Calculations on a free-standing 2D crystal of PbBr2 (space group Cmce) (3 monolayers) with r2SCAN+rVV10 yield an electron affinity of 4.17 eV.
Calculations on a free-standing 2D crystal of GeSb2Se4 (space group R3m) (1L nanosheet) with PBE (remark: doubtful) yield an ionization potential of 5.78 eV.
With PBEsol, we obtain for the (11-20) facet of TaP (space group P-6m2) (8.3 Å thin film) a surface energy of 2.95 J/m2.
Calculations on a free-standing 2D crystal of 3R-NbSe2 (2 monolayers) with PBE+D3(BJ) (remark: doubtful: the k-mesh, or the interpolation on it, may be too coarse) yield a density of states within about 0.2 eV of the Fermi level of 0.869 states/eV per atom.
Calculations on the (11-20) facet of MgCdZnO3 (space group P3m1) (6.2 Å thin film) with PBEsol yield an ionization potential of 5.24 eV.
Calculations on a free-standing 2D crystal of Hf3Se5S with PBE yield an ionization potential of 5.67 eV.
With PBEsol, we obtain for the (100) facet of SiC (space group Ama2) (8.6 Å thin film) (remark: doubtful: the gap is so narrow that the bands may be crossed or inverted) a calculated smallest direct gap of 0.283 eV. Experiment gives bulk SiC (3C, F-43m) a smallest direct gap of 6.0 eV (298 K).
With PBE0@PBE, we obtain for the (010) surface of GeSi5 (space group Imm2) (17.4 Å film, hydrogen-capped) a calculated band gap of 2.03 eV.
Calculations on a neutral Ga-on-Al antisite in GaZnAlO4 (space group R3m) (28-atom cell) with PBEsol yield a mean outward shift of the defect site's first shell of neighbours of 0.052 Å and a largest shift of a host atom of 0.057 Å.
Calculations on ordered Sn0.75Ge0.25 (space group P3m1) with r2SCAN yield a formation energy of 0.06 eV/atom.
Calculations on the neutral Si vacancy (V_{Si}) (site 1 of 5) in SnSi13 (space group R3) (42-atom simulation cell) with r2SCAN (remark: doubtful) yield a net spin moment of the cell of 0.500 μB and a largest spin moment on one atom of 0.035 μB.
With PBEsol, we obtain for Co on the Mn site (Co_{Mn}) in L10 IrMn (1 out of 16) a density of states within about 0.4 eV of the Fermi level of 1.089 states/eV per atom, a spin polarisation near the Fermi level of 4.10 %, a net spin moment of the cell of 0.227 μB and a largest spin moment on one atom of 2.381 μB.
With SevenNet-l3i5 (machine-learned potential), we obtain for the neutral N vacancy (V_{N}) (next to 2 In and 4 Sc) in ordered Sc0.8In0.2N (space group C2/m) (30-atom cell, chemical potentials of the pure elements) a formation energy of 2.28 eV.
With HSE06, we obtain for the (11-20) surface of SnGe2SeTe2 (space group P3m1) (6.4 Å film) (remark: doubtful: the cell's symmetry or starting geometry may have kept it from a lower structure) an ionization potential of 5.13 eV.
Calculations on Ge on the Si site (Ge_{Si}) (10-fold site) in Ti3NiSi4 (space group Pm) (12.5% Ge-doped) with r2SCAN yield a density of states within about 0.4 eV of the Fermi level of 0.495 states/eV per atom.
Calculations on K2SiO3 (space group Cmcm) with SevenNet-0+D3(BJ) (machine-learned potential) yield a formation energy of -2.39 eV/atom. Measurements on K2SiO3 (orthorhombic) find a formation enthalpy of -1542 kJ/mol.
With PET-OMAD-S (machine-learned potential), we obtain for Na substituting for Zr in ZrFePdSi2 (space group I-4m2) (1 in 5) a substitution energy of 2.59 eV.
With MACE-MPA-0 (machine-learned potential), we obtain for Na2BiSbO4 (space group C2) a formation energy of -1.59 eV/atom.
With PBE, we obtain for the (11-20) facet of AgSnSe2 (space group R-3m) (6.1 Å thin film) a surface energy of 0.33 J/m2.
With PBE, we obtain for the (100) facet of ordered W0.6Mo0.4 (space group C2/m) (3.5 Å thin film) a surface energy of 3.39 J/m2.
Calculations on a free-standing 2D crystal of PbGeBr2I2 (space group P2/m) (1L nanosheet) with LDA yield an ionization potential of 6.48 eV.
With rev-vdW-DF2, we obtain for InCr3O4Cl4 (space group Fmm2) a volume of 16.8 Å³/atom.
Calculations on the (11-20) facet of Al3NPAs (space group P3m1) (7.3 Å thin film) with WC yield an electron affinity of 4.02 eV.
Calculations on ordered Sn0.25Si0.75C (space group Cm) with GFN1-xTB (tight binding) yield a density of states within about 0.4 eV of the Fermi level of 0.336 states/eV per atom.